{"compound": "Zr5Si2C2N6", "space_group": "R-3m", "system": "(10-11) surface", "method": "r²SCAN", "surface energy γ [J m⁻²]": 2.27}
{"compound": "TaW2Mo", "space_group": "Immm", "system": "(010) surface", "method": "r²SCAN", "surface energy γ [J m⁻²]": 3.28}